Computed values

r2SCAN gives MgO (remark: doubtful: it includes the strain energy of another functional's geometry) an energy relative to the R-3m structure of -66.72 meV/atom.
LDA gives Ta3MnS6 (P63/mcm) a formation energy of -1.26 eV per atom.
r2SCAN gives Ca$_{7}$La (P-6m2, No. 187) (-1% (0001) biaxial strain) a computed band gap of 0.00 eV.
r2SCAN gives Ni2MnIn (Fm-3m) a net magnetic moment of 1.18 μB per atom. Measurements on it find a saturation moment per atom of 1.11 μB (L21, spontaneous magnetisation at 4.2 or 5 K).